Calculations on an O atom (bonded to 1 In, 1 Ga and 1 Zn; 2.55 Å from the defect) at an O vacancy holding one H (charge -1; as H on metal; the missing O was bonded to 1 In and 2 Zn; nearest metals Zn at 1.9 Å, In at 2.2 Å, Zn at 2.4 Å, Ga at 3.0 Å and Zn at 3.5 Å) in amorphous InGaZnO4 with r²SCAN (remark: such values missed their lab check; a learned potential made the glass; metals trap two of the electrons, and in HSE06 such forms are almost never as stable as charge +1) yield a quadrupole coupling C_Q of ¹⁷O of 5.65 MHz and a field-gradient asymmetry η of 0.76.